When Au2CuSn (Fm-3m, No. 225) is calculated with PET-OMat-S (machine-learned potential), the volume per atom is 18 Å³ per atom.

When Cu2MnSiS3Se (Cm) (at 2.5 GPa) is calculated with HSE06, the computed E_gap is 2.4 eV.

When MgAg2SnSe4 (I-4, No. 82) is calculated with HSE06, the formation energy is -0.6 eV per atom.

We ran PBEsol on TaPt2S4Te2 (C2/m, No. 12) (remark: doubtful: a missing or small moment may come from starting with too little spin, or none) and found that its density of states within about 0.2 eV of the Fermi energy is 0.593 states/eV per atom.

We ran PBEsol+D3(BJ) on C4H10F4GeS2 (P2_1/c, No. 14) (remark: doubtful) and found that its average electron effective mass is 3.53 m_0.

When C18H12N2S2 (P-1, No. 2) (external pressure of 4 GPa) is calculated with LDA (remark: doubtful: the result may owe much to the strain of another method's geometry), the computed E_gap is 0.0 eV.

We ran DSH on Sc6WO12 (R-3) (-1.2% biaxial strain in the (0001) plane) and found that its computed E_gap is 5.5 eV.

When Ni3Pd2Al (C2/m) (on the lattice of Ni3Cu2Al) is calculated with TASK, the density of states within about 0.2 eV of the Fermi energy is 0.833 states/eV per atom.

We ran BEEF-vdW on WPtS3Te (P3m1) and found that its density of states within about 0.2 eV of the Fermi energy is 0.424 states/eV per atom.

When Ti3S2Te4 (P3m1, No. 156) is calculated with BEEF-vdW, the density of states within about 0.2 eV of the Fermi energy is 0.469 states/eV per atom.

We ran PBEsol on Co4RhNiAl6 (Imm2, No. 44) (uniaxial strain ∥ [001]: +0.5%) and found that its unit cell dimension a is 4.050 Å, its cell parameter along the b axis is 5.689 Å, its lattice parameter c is 12.21 Å, its density is 6.602 g/cm3, its mean distance to the closest neighbouring atom is 2.453 Å and its minimum first-shell coordination distance d_min of Rh is 2.501 Å.

When ScZn3AlO6 (R3m, No. 160) is calculated with r2SCAN, the volume per atom is 11 Å³ per atom.

When Sr2Cu2Al (R-3m, No. 166) (+1.2% (0001) biaxial strain) is calculated with PET-OMat-S (machine-learned potential), the strain energy is 2.890 meV atom⁻¹ and the average in-plane stress (tensile positive) is 1.203 GPa.

We ran AM05 on CoNi2Ga (P4/mmm, No. 123) and found that its density of states within about 0.2 eV of the Fermi energy is 1.094 states/eV per atom, its Fermi-surface average of vF is 2.083 10⁵ m/s, its DOS spin polarization near EF is -67.80 % and its maximum spin magnetic moment on a single atom is 1.191 μ_B.

We ran PBEsol on Cd2SnPbPAs3 (P1, No. 1) and found that its distance from Sn to its farthest first-shell neighbor is 2.627 Å.

When Fe2NiSi (P4/mmm, No. 123) is calculated with WC, the density of states within about 0.2 eV of the Fermi energy is 0.656 states/eV per atom, the Fermi-surface average of vF is 2.693 10⁵ m/s, the DOS spin polarization near EF is -40.76 % and the maximum spin magnetic moment on a single atom is 2.095 μ_B.

When niobium diphosphide (C2/m, No. 12) (+2% (001) biaxial strain) is calculated with r2SCAN+D3(BJ)-ATM, the volume per atom is 16 Å³ per atom.

We ran mBEEF on Mo3C2 (P4/mbm, No. 127) and found that its volume per atom is 11 Å³ per atom.

We ran HSE06 on YAl5As5Se (P1, No. 1) and found that its density of states within about 0.4 eV of the Fermi energy is 0.136 states/eV per atom.

When Ir3AgCu4 (Cm, No. 8) (+1% (001) biaxial strain) is calculated with PBEsol, the volume per atom is 13 Å³ per atom.

We ran PBEsol on LiIn5S4Se4 (P-42m, No. 111) (uniaxial strain ∥ [110]: +2%) and found that its volume per atom is 26 Å³ per atom.

When In8N2AsP3Sb2 (C2, No. 5) is calculated with SevenNet-0 (machine-learned potential), the G_Hill is 14.38 GPa, the polycrystalline Young's modulus (Hill) is 39.64 GPa, the VRH Poisson's ratio is 0.378, the Vickers hardness (empirical model) is 2.172 GPa, the vL (polycrystal) is 3.683 km s⁻¹ and the polycrystalline shear wave velocity is 1.632 km s⁻¹.

When CrFe5Cu2 (I4/mmm) is calculated with rVV10 (remark: doubtful), the formation energy is 0.1 eV per atom.

We ran HISS on Hf2ZrNi4Sb4 (I-42m, No. 121) (remark: doubtful: the k-points may have missed a band edge, or a crossing of bands) and found that its average electron effective mass is 0.89 m_0.

When NaGaCl3Br (Cm) (-3.6% uniaxial strain along [010], other dimensions held) is calculated with r2SCAN, the average electron effective mass is 0.65 m_0.

When niobium tetrafluoride (I4/mmm, No. 139) is calculated with HISS+SOC, the density of states within about 0.2 eV of the Fermi energy is 0.268 states/eV per atom.

We ran HLE17 on a sheet of GeBiSbTe4 (remark: doubtful) and found that its valence band maximum below the vacuum level is 6.5 eV.

We ran rev-vdW-DF2 on Au2GeO3 (P2_1/m, No. 11) and found that its average nearest-neighbor distance at the 3-coordinate Ge site is 1.880 Å.

We ran r2SCAN on Sc3Zr3MnSb2 (P-62m, No. 189) (external pressure of 3 GPa) and found that its density of states within about 0.2 eV of the Fermi energy is 0.876 states/eV per atom, its DOS spin polarization near EF is 27.00 % and its maximum spin magnetic moment on a single atom is 2.126 μ_B.

When weberite-type Ag2Te2O7 (biaxially strained by +1.5% in the (001) plane, cell otherwise fixed) is calculated with r2SCAN, the strain energy is 5.367 meV atom⁻¹ and the average in-plane stress (tensile positive) is 4.724 GPa.

When Ge2TiSiO8 (Pmmm, No. 47) is calculated with MACE-MPA-0+D3(BJ) (machine-learned potential), the bulk modulus B0 is 230 GPa.

When MnFeNi6 (P4/mmm, No. 123) (external pressure of 8 GPa) is calculated with PBEsol, the unit cell dimension a is 3.456 Å, the lattice parameter c is 13.86 Å, the density is 9.287 g/cm3, the mean distance to the closest neighbouring atom is 2.434 Å, the minimum first-shell coordination distance d_min of Ni is 2.424 Å and the distance from Ni to its farthest first-shell neighbor is 2.471 Å.